Crystal  Symmetry  Case  Theory  Remark  Result
interstitial H in amorphous In-Ge oxide (In:Ge = 5:1)  -  Fermi level at the conduction band minimum, against ½H2  r2SCAN meta-GGA  a learned potential made the glass; not checked against measurements  SD over samples of the formation energy at the ground-state site, q = +1 0.26 eV; σ(E_f) across samples (lowest-energy site, q = -1, only the hydride for q = -1) 0.16 eV
NH₃-promoted hydrolytic cleavage of the Si–O bond of Si(NH₂)₂(OH)-OSiH₃ (a cluster representing silicon oxynitride) in water  -  etchant conc. 1 M, 3 added explicit waters, 2nd alternate to the lowest path located, associative type  ωB97M-V/SMD//B3LYP-D4  this method missed its lab check  ΔG‡(25 °C, largest rise from reactants or any earlier minimum) 80.4 kJ mol⁻¹
SiO2 on GaN(1-100)  -  N atom (bonded to 4 Ga at 1.95 to 1.97 Å; 3.2 Å from the defect's centre; 3.5 Å into the GaN from the interface) at an N vacancy (charge 0; spin moment 1 μB; 4.4 Å into the GaN from the interface) in a stack  HSE06 ΔSCF  atoms' shifts narrowly missed their lab check; one small model of the interface; the mean of any spin-split line  N 1s BE shift (reference: mean line position inside defect-free GaN) -0.10 eV
h-boron nitride  -  Be dopant on a B site next to a Be dopant on a B site, charge state +1, total spin S = 3/2, near-C1 symmetry, experimental lattice constants  HSE06 hybrid DFT  -  sum of B atomic spin populations -0.11 electrons; sum of Be atomic spin populations 0.01 electrons; sum of N atomic spin populations 3.10 electrons
transition state for diffusion of H into the Si-terminated C49-TiSi2(021) surface  -  axes a < c < b, the most weakly bound atom of an adsorbed layer of 9.8 H atoms/nm² (8 per cell), with the others left on the surface, between its most stable site on the surface and that up to 2.37 Å deep  rev-vdW-DF2  the real surface would probably be partly covered by its own adatoms  largest shift in a host atom's position caused by all hydrogen atoms in the cell 0.39 angstrom; energy cost of the host-lattice distortion caused by all H atoms in the cell together 1.31 eV
Si–O scission in SiO₂ by F⁻(aq) with NH₄⁺(aq) (cluster model: Si(OH)F₂-OSi(OH)₃)  -  associative route in 1 M pre-associated etchant with 3 extra explicit solvent waters  ωB97M-V/SMD//B3LYP-D4  this method missed its lab check  IM3 adduct electronic energy (vs. free reactants) -53.7 kJ mol⁻¹; ΔE_elec of TS4 (Si–O cleavage) vs. separated reactants -53.5 kJ mol⁻¹; E_el(product complex) − E_el(separated reactants) -96.8 kJ mol⁻¹
wurtzite GaN  P63mc  Nb on Ga's site, charge 0, spin 1, about C3v symmetry, nucleus: N with 4 Ga at 1.94 to 1.96 Å, 5.07 Å from the atom with the most spin, mean of 3 alike  PBEsol on HSE06 geometries  -  ¹⁴N isotropic hyperfine coupling constant 2.38 MHz; ¹⁴N dipolar HFCC A_dip (A∥ = A_iso + 2A_dip) 0.10 MHz; e²Qq/h (¹⁴N) -0.01 MHz; spin density integrated over the atom's Voronoi cell 0.006 electrons
amorphous InGaZnO₄ with 6.9 OH/nm²  -  loss peak (mostly the O-H stretch of hydrogen-bonded OH bonded to Ga and In) in the infrared difference spectrum (after less before, reacting groups only, field normal to the surface, 20 cm-1 line width) of the step O-SiH2(NHtBu)* + H2O → O-SiH2(OH)* + tBuNH2 (earlier: SiH2(NHtBu)2 binds at O-H and loses NHtBu as tBuNH2), simulation cell of 1.2 nm²  r2SCAN+rVV10  not checked against measurements; one small patch, and a learned potential made the glass; the product may have lower forms  equivalent single-line IR intensity of the bleach (peak-height basis, per cell) 180 km/mol
cubic diamond (carbon)  -  H interstitial next to a substitutional Mg dopant, charge +1, spin 1, about C3v symmetry, nucleus: C with 4 C at 1.52 to 1.55 Å, 2.28 Å from the atom with the most spin, mean of 6 alike  DD-PBE0 on HSE06 geometries  -  carbon-13 contact hyperfine coupling 12.9 MHz; ¹³C anisotropic hyperfine parameter b (A∥ = a + 2b) 2.76 MHz; spin density integrated over the atom's Voronoi cell 0.039 electrons
La₂Si₂O₇ in the amorphous state  -  reaction Si-O + HF → Si-F + H-O of one molecule with one Si-O bond, one 1.64 Å bond screened for low product energy, nearest neighbours 4 O for the attacked Si and 1 Si plus 2 La for the leaving O, whose remaining bonds lie 96° and 108° from this one  r2SCAN on r2SCAN+rVV10 geometries  barely checked against measurements; a learned potential made the glass; other bonds change too; probably about 0.2 eV too low, to judge by coupled cluster on molecules; the search is unsure in glasses with a metal; the highest of 2 saddles; a higher saddle may lie on the way  transition state energy E_TS (referenced to the free gas and pristine glass) 0.44 eV
monoclinic zirconium(IV) oxide  -  Hf dopant on a Zr site next to a Ge dopant on a Zr site, charge -2, atom: O with 1 Ge at 2.03 Å, 1 Zr at 2.05 Å and 1 Hf at 2.07 Å, 2.0 Å from the defect  r2SCAN ΔSCF  such values missed their lab check  O 1s XPS chemical shift vs. the equivalent site in the defect-free crystal -0.36 eV; O 1s core-level binding energy shift relative to the average over O sites in the perfect crystal -0.58 eV; initial-state term of ΔE_B(O 1s) (defective minus perfect crystal, same site) -0.28 eV; final-state term of the O 1s CLS (referenced to the equivalent site in the defect-free bulk) -0.08 eV
a-InGaO (In:Ga = 2:1)  -  O atom (bonded to 2 In and 2 Ga; 2.89 Å from the defect) at an O vacancy holding two H (charge +2; as one H on metal and a hydroxyl; the missing O was bonded to 1 In and 2 Ga; nearest metals Ga at 1.8 Å, Ga at 2.0 Å, In at 2.6 Å, In at 3.3 Å and In at 3.3 Å)  r2SCAN meta-GGA  not checked against measurements; a learned potential made the glass; includes a lasting rearrangement of the glass; without the cell's charged background, about 0.2 eV higher per unit of positive charge; with the core hole its sign may differ  initial-state contribution to the O 1s binding energy shift from the average over O atoms in the defect-free film 1.05 eV; change in the atom's initial-state O 1s binding energy on introducing the defect 0.57 eV
rutile germanium(IV) oxide  -  Ta dopant on a Ge site, M_tot = 0 μ_B at q = +1, M_tot = 1 μ_B at q = 0  DD-r2SCAN  such values missed their lab check  Franck–Condon shift d_FC in charge state +1, from the geometry of charge state 0 0.84 eV; S (q = +1, from the q = 0 geometry) 12; effective phonon energy ħΩ in charge state +1, along the +1/0 configuration coordinate 62 meV; Franck–Condon shift d_FC in charge state 0, from the geometry of charge state +1 0.82 eV; S (q = 0, from the q = +1 geometry) 12; effective phonon energy ħΩ in charge state 0, along the +1/0 configuration coordinate 61 meV
reaction Ru(C2H5)Cp(CO)2* → Ru(C2H4)Cp(CO)2* + H* on Ru(10-15) precovered with 8.9 O per nm²  -  A = 1.69 nm²  rev-vdW-DF2  this method missed its lab check on clean surfaces' barriers; the layer has a lower arrangement that the search missed; the layer rearranges into a higher form than its reference, and a lower one may exist; the search may have missed a lower arrangement of the layer; it binds differently on the clean surface; further bonds break past the saddle  change in apparent activation energy relative to the clean surface, both measured from the gas phase 1.75 eV
α-cristobalite SiO₂(101) bearing 2.4 OSiMe3 groups and 2.4 OH groups per nm²  -  reaction O-H* + WF6 → O-WF5* + HF (first ligand exchange), simulation cell of area 1.63 nm²  r2SCAN+rVV10  -  ZPE contribution to E_a (from the adsorbed state) -0.06 eV; ZPE correction to the TS energy (relative to separated reactants) -0.04 eV; zero-point vibrational energy (ZPVE) correction to the adsorption energy prior to reaction 0.02 eV; zero-point energy correction to the reaction energy (separated reactants to separated products) -0.07 eV
anatase titanium(IV) oxide  I4₁/amd  Ti vacancy, M_tot = 1 μ_B at q = -3, M_tot = 0 μ_B at q = -4  DD-r2SCAN  one charge is never the lowest (negative U); such barriers missed their lab check, and real ones can be far lower  classical electron capture barrier at charge -3 from the configuration coordinate diagram 0.14 eV
atomic oxygen on the (110) surface of molybdenum precovered with 2.3 ethylcyclopentadienyl groups per square nanometer  -  A = 1.75 nm²  rev-vdW-DF2  this method missed its lab check on clean surfaces  formation energy referenced to gas-phase H₂O and H₂ -1.84 eV
β-Si₃N₄(0001) covered with NH₂ (6.0 nm⁻²) and NH (6.0 nm⁻²)  -  band of the scissor of NH2 bonded to Hf and Si (3 modes per cell) at the reacting site after the step N-HfCl3* + N2H4 → N-HfCl2(NHNH2)* + HCl (earlier: HfCl4 binds at N-H and loses Cl as HCl), simulation cell of 1.5 nm²  DFT (PBEsol)  not checked against measurements; the product may have lower forms  integrated IR absorption intensity per cell, polarised along the surface normal 40 km/mol
rutile SnO2  P42/mnm  Pt on Sn's site, in its lowest form at each charge  r2SCAN meta-GGA  not checked against measurements  donor level (1+/0) above E_v 0.33 eV; pressure coefficient of ε(+1/0) − E_V 6 meV/GPa; d(E_C − E_T)/dp, +1/0 level 47 meV/GPa
Br/Ag(111) with 1.2 Br atoms nm⁻² adsorbed on the originally clean surface  -  cell area 0.86 nm²  r2SCAN+rVV10  -  average net charge from Bader analysis per added Br atom in the fcc hollow position, coordinated by 3 Ag -0.47 e; mean bond length d_Br–Ag of an fcc-site Br adatom bonded to 3 Ag 2.745 angstrom
Ni₃Al (trinickel aluminide)  Pm3̄m  P bound to the Ni vacancy, P coordinated by 8 Ni and 4 Al  RPBE on rescaled r2SCAN geometries  not checked against measurements; run without spin, though r2SCAN would give the crystal moments  interstitial P–vacancy binding energy without zero-point correction (positive = attractive) 2.63 eV; energy released when the vacancy captures an interstitial P atom (positive if exothermic, with r²SCAN zero-point correction) 2.68 eV
one boron atom adsorbed on a 1T-phase SnS₂ monolayer  -  -  r2SCAN+rVV10  may depend on the cell and k-mesh  nearest-neighbor S distance at the lowest-energy site 1.93 angstrom; z_ad − z_top(clean) at the lowest-energy site -0.50 angstrom; atoms-in-molecules (AIM) charge at the lowest-energy site 1.06 e; abs(m_s) of the adatom from Hirshfeld partitioning, lowest-energy adsorption site 0.00 Bohr magnetons
antipolar o-HfO₂ (Pbca) with 12.5% Eu cation substitution compensated by 3.12% vacancies on the O sublattice  -  fully relaxed, single Hf₂₈Eu₄O₆₂ SQS  r2SCAN+rVV10  -  average QTAIM atomic charge of Eu 2.21 e; average QTAIM atomic charge of Hf 2.72 e; average QTAIM atomic charge of O -1.37 e
(110) face of bare tantalum  -  ordered monolayer of the phosphonic acid C6H7O3P (R-PO(OH)2 → RPO3H* + ½ H2, R = phenyl), 3.72 × 10¹⁴ molecules/cm², 2 per cell  r2SCAN+rVV10 on rev-vdW-DF2 geometries  not checked against measurements; a ring has leant over, and binds through its carbons  ΔE_rxn per molecule (vs uncoated surface + gas, negative if favourable) -4.51 eV
beta-gallium sesquioxide  -  Au dopant on a Ga site, octahedral Ga site, neutral charge state, defect concentration 1 × 10²⁰ cm⁻³, directionally averaged  r2SCAN + T-matrix and Boltzmann transport  this method missed its lab check  lattice thermal conductivity at room temperature with a boundary scattering length of 20 nm 5.23 W/m·K; lattice thermal conductivity at room temperature with a boundary scattering length of 100 nm 8.02 W/m·K; lattice thermal conductivity at room temperature with a boundary scattering length of 1000 nm 11.9 W/m·K
clean GaAs(001)-c(4×4)β, strained by +3.0% in its plane  -  neutral Si atom on Ga's site, surface supercell of 1.35 nm²  RPBE//r2SCAN+rVV10  r2SCAN+rVV10 missed its lab check  segregation energy from the ninth to the third atomic layer (negative if favorable) -0.57 eV; ΔE_seg, 9th → 5th atomic layer (< 0 if favourable) -0.14 eV; subsurface segregation energy from the ninth to the seventh atomic plane (negative if favourable) 0.00 eV
clean (111) surface of palladium  -  surface Pd atom (bonded to 9 Pd, and to Al of the adsorbate; level with the adsorbate-free surface's top heavy atom; one of 2 alike) beside the adsorbed product of the step AlMe3 → AlMe2* + Me*, 0.95 nm⁻² coverage  RPBE ΔSCF on r2SCAN+rVV10 geometries  its lab check passed, but had no case like this; the product may have lower forms  binding energy of the Pd 3d5/2 photoemission line (zero at the Fermi level, calibrated using one measured line) 335.39 eV; Pd 3d5/2 chemical shift referenced to the substrate's own Pd 3d5/2 line 0.30 eV
Pca2₁ Hf₀.₅Zr₀.₅O₂ with 3.12% Sr on cation sites, compensated by vacancies on 1.56% of O sites  -  (001) film, -3% biaxial strain, Zr₁₆Hf₁₅SrO₆₃ SQS cell, homogeneous polarization switching via the tetragonal phase  r2SCAN+rVV10  -  anion switching displacement relative to the cations (mean) 0.556 angstrom; average dynamical charge per anion along the switching path -2.07 e
monoclinic HfO2  P21/c  N on O's site next to Ta on Hf's site, charge +1, spin 1/2, on the O site with 3 Hf at a mean 2.08 Å, about C1 symmetry, nucleus: O with 3 Hf at 2.03 to 2.16 Å, 2.8 Å from the atom with the most spin  HSE06 hybrid DFT  this charge is never the stable one  oxygen-17 hyperfine interaction tensor eigenvalue closest to zero -4.60 MHz; intermediate-magnitude principal value of the ¹⁷O hyperfine tensor -4.88 MHz; oxygen-17 hyperfine interaction tensor eigenvalue farthest from zero -19.2 MHz; core-polarization contribution to the ¹⁷O isotropic hyperfine coupling constant 3.87 MHz
SiHCl₃* dissociation into SiCl₃* and H* on Si-terminated TaSi₂(101̄2) with 7.9 preadsorbed Br atoms per nm²  -  A = 1.53 nm²  r2SCAN+rVV10//rev-vdW-DF2  the same calculation in rev-vdW-DF2 missed its lab check on clean surfaces' barriers; the surface itself rearranges; the layer has a lower arrangement that the search missed; the barrier may be too high, as the path starts above the reactants' lowest state; the layer rearranges into a higher form than its reference, and a lower one may exist; may include a further rebuilding of the surface  forward activation barrier from the adsorbed reactant 2.56 eV
extra oxygen atom in an interstitial position near the SiO₂/SiC(11̄00) boundary (4H polytype)  -  4H-SiC side of interface 2, 1.8 Å deep, C_1Si_1 in the +2 state, Si_3 in the -2 state  HISS  one site in one model; one charge is only metastable; the same calculation in HSE06 missed its lab check  position of the +2/+1 charge transition level relative to the valence-band maximum of 4H-SiC -0.45 eV
AlF₃ (amorphous)  -  reaction Al(NH3)* + NH3(g) → Al(NH3)2* at a top Al atom (originally bonded to 5 F), cell area 1.39 nm²  rev-vdW-DF2//r2SCAN+rVV10  not checked against measurements; a state may be metastable; one site of one small amorphous model  reaction energy ΔE for taking up the ligand -0.97 eV